{"compound": "alpha-Al2O3", "space_group": "R-3c", "system": "interstitial C, charge +1, spin 1/2, about C1 symmetry, nucleus: Al with 6 O at 1.84 to 2.03 Å, 2.5 Å from the atom with the most spin", "method": "r2SCAN on HSE06 geometries", "remark": "this charge is never the stable one", "²⁷Al quadrupolar coupling constant [MHz]": 3.23, "atomic spin population (Voronoi partitioning) [electrons]": 0.005}
{"compound": "Sb-doped Cu(100) (one substitutional dopant, site 3.6 Å below the surface)", "method": "r2SCAN+rVV10 on rescaled rev-vdW-DF2 geometries", "remark": "the same calculation in rev-vdW-DF2 missed its lab check on pure metals", "E_subst for Sb replacing Cu, with μ(Sb) = E(SbH3, gas) − (3/2)E(H2, gas) and μ(Cu) = E(solid Cu) per atom [eV]": -0.68, "ΔE_seg (this site minus the equivalent site at 5.4 Å depth) [eV]": 0.05}
{"compound": "rebonded SB-stepped Si(001)-2×1 surface (otherwise bare)", "system": "reaction Br* + H* → HBr(g) (recombinative desorption) at two neighbouring rebonded atoms at a step's foot (Si-Br and Ge-H), 4.73 nm² slab cell", "method": "HSE06-D3(BJ)//r2SCAN+rVV10", "remark": "not checked against measurements; a structure isn't fully relaxed; the steps were kept buckled, though a level form with spins is lower in some methods", "ΔE to the non-interacting products (reaction energy) [eV]": 2.68}
{"compound": "single Zr-for-Ir substitution 2.3 Å under the mixed Al–Ir termination of IrAl(110)", "method": "RPBE on rescaled rev-vdW-DF2 geometries", "remark": "the same calculation in rev-vdW-DF2 missed its lab check on pure metals", "substitution energy of Zr for Ir relative to bulk Zr and bulk Ir [eV]": 0.75, "ΔE_seg (this site minus the equivalent site at 4.4 Å depth) [eV]": -1.35}
{"compound": "gaseous Cu(vtms)", "system": "name: (vinyltrimethylsilane)copper", "method": "ωB97M-V without VV10//ωB97X-D3(BJ)", "remark": "not checked against measurements", "mean electronic polarisability at zero frequency [Å3]": 20.6}
{"compound": "a-SiO2 with an OH site density of 4.1 sites/nm²", "system": "reaction acetone → C3H6O* (in which the surface's O-Si bond parts), lateral cell area: 1.45 nm²", "method": "optB88-vdW//r2SCAN+rVV10", "remark": "not checked against measurements; one patch of a glass that a learned potential made; the slab has a lower form", "reaction energy with the products still adsorbed, referenced to the separated reactants [eV]": -1.26}
{"compound": "TaN", "space_group": "P-6m2", "system": "free-standing 0.72 nm thick (0001) film, 5 atomic layers, both faces Ta-terminated, 300 K, current along [1-100]", "method": "RPBE on rescaled r2SCAN geometries", "remark": "not checked against measurements; functionals differ widely on its moments", "ballistic conductance normalised to width [G₀/nm]": 8.15, "ballistic conductance normalised to cross-sectional area [×10¹⁵ S/m²]": 0.868, "ballistic conductance per area normalized to the bulk value": 21.0, "ratio of electrical conductivity to that of the bulk for a common constant relaxation time": 18.9}
{"compound": "Mo", "space_group": "Im-3m", "system": "Ge on Mo's site at the 1/2⟨111⟩ 71° mixed dislocation, Burgers vector 1/2⟨111⟩, line along ⟨111⟩, glide plane (110), one defect per 8.1 Å of line", "method": "PBEsol", "nearest-neighbor distance of Ge in the bulk [angstrom]": 2.73, "q_Löwdin(Ge), bulk [e]": -0.48}
{"compound": "monoclinic ZrO2", "space_group": "P2_1/c, No. 14", "system": "nitrogen interstitial defect (N_i)", "method": "G0W0@r2SCAN + r2SCAN relaxation energies", "remark": "a lower state may be missing; the host's gap may be too narrow; not converged with the cell's size; not checked against measurements", "charge-state transition level (3+/2+) referenced to the VBM [eV]": 0.92, "charge-state transition level (2+/1+) referenced to the VBM [eV]": 1.91}
{"compound": "breaking of the Ta-O bond in a cluster model of Ta2O5, TaO(OH)2-OTaO(OH)2, on reaction with Cl⁻ in the aqueous phase", "system": "microsolvated by 3 extra waters, 1 mol/L etchant, metal binds the entering ligand first", "method": "ωB97M-V/C-PCM//B3LYP-D4", "remark": "this method missed its lab check; the change with temperature is unreliable; the metal has fewer neighbors than in many solids, so may react far more easily than its film; the metal may hold too few waters; ωB97M-V's barriers on metals are below measured ones; forms with a further bridge, which can be much lower, were left out", "per-bond log10 TST rate (rate in s⁻¹) for 1 M etchant at T = 80 °C": 1.5}
{"compound": "GaN", "system": "magnesium on the gallium site (Mg_Ga)", "method": "r2SCAN", "QTAIM charge of the Mg atom with the defect in the -1 charge state [e]": 1.69}
{"compound": "reaction Ni(cyclo[C(CHCH3)CHCHCHCH])(EtCp)* → Ni(EtCp)* + cyclo[C(CHCH3)CHCHCHCH]* on Ni-terminated δ-Ni2Si(100) (axes b < a < c)", "method": "harmonic transition-state theory on optB88-vdW//rev-vdW-DF2", "remark": "the same calculation in rev-vdW-DF2 missed its lab check on barriers; the saddle has no imaginary mode on a rigid slab; the barrier may be too low, as DFT didn't follow the whole path", "200 °C forward rate constant, log10(k/s⁻¹)": 7.0, "300 °C forward rate constant, log10(k/s⁻¹)": 8.0, "400 °C forward rate constant, log10(k/s⁻¹)": 8.7, "log10 of the reverse rate coefficient in s⁻¹ per surface site at 300 °C, for unit coverages of the reacting species": 5.2}
{"compound": "dissociative ionization of gaseous SnH3(NCO) into SnH2(NCO) + H⁺ + 2 e⁻ by electron impact", "method": "PBE0-D3(BJ)//ωB97X-D3(BJ)", "remark": "not checked against measurements", "thermodynamic threshold energy at 0 K [eV]": 16.66}
{"compound": "reaction SiH2Cl2(g) → 1/2 Si(s) + 1/2 SiCl4(g) + H2(g)", "method": "RPBE//rev-vdW-DF2", "remark": "not checked against measurements", "electronic energy change of the reaction, ΔE [eV]": 0.05, "ΔrG at 200 °C, pi = 1 bar for every gas [eV]": -0.13, "ΔrG at 300 °C, pi = 1 bar for every gas [eV]": -0.16, "ΔrG at 400 °C, pi = 1 bar for every gas [eV]": -0.19}
{"compound": "bcc W(100) with one adsorbed Ta atom per cell", "system": "161 Å² surface cell", "method": "r2SCAN", "remark": "not checked against measurements; the bare face reconstructs in this cell", "k∥-conserving fraction of electron reflection": 0.62, "probability of electron reflection into another band": 0.35}
{"compound": "gaseous Ru(iPrCp)", "system": "name: (isopropylcyclopentadienyl)ruthenium", "method": "ωB97M-V//ωB97X-D3(BJ)", "remark": "a ground state's spin is unsure", "E(anion, optimized) − E(anion, neutral geometry) [eV]": -0.03}